Calculated properties

SrTiPt2Sn (I-4m2) by WC => electronic density of states near the Fermi level (within about 0.2 eV) 0.753 states/eV per atom